amorphous Al₂O₃ with 7.2 OH groups/nm², surface Al atom (bonded to 5 O; 1.9 Å below the adsorbate-free surface's top heavy atom) beside intact adsorbed AlMe2(OiPr), coverage 0.90 per nm²
functional: HSE06 ΔSCF on r²SCAN+rVV10 geometries
remark: its lab check passed, but had no case like this; one small patch, and a learned potential made the glass; the surface is metastable, as it has a lower form; its calibration, in a metal, may not carry over; a bond of the surface opens
Al 2p3/2 binding energy (referenced to the vacuum level of the adsorbate-free surface, calibrated to one measured line): 79.83 eV